DFT results

With r2SCAN+rVV10, we obtain for GeS(100) on a CaB$_{2}$O$_{4}$(101) substrate an interface separation energy of 0.317 J m⁻², a d$_{min}$ (film–substrate) of 2.10 angstrom and an interface dipole of 0.530 eV.
With r2SCAN+rVV10 with HSE06 band edges, we obtain for the SrTiO$_{3}$(100)/MnSe(100) heterointerface a VBM of SrTiO$_{3}$ relative to MnSe of -2.92 eV and a CBM of SrTiO$_{3}$ relative to MnSe of -1.78 eV.
Calculations on spinel ZnIn2O4 (space group Fd-3m) with G0W0@r2SCAN yield a theoretical difference between the direct and fundamental G0W0 band gaps without excitonic effects of 0.04 eV.
Calculations on VRh2 (space group Cmcm) with r²SCAN yield an atomic volume of 14 A^3/atom.